Sr2Ag6Al3Ga (#187) by SCAN+rVV10 → energy of mixing from SrAg3Ga2 and SrAg3Al2 in the P6/mmm structure -0.746 meV/atom
SrAg3AlGa (#194) by LDA (remark: doubtful: it includes the strain energy of another functional's geometry) → energy of mixing from SrAg3Ga2 and SrAg3Al2 in the P6/mmm structure 2.967 meV/atom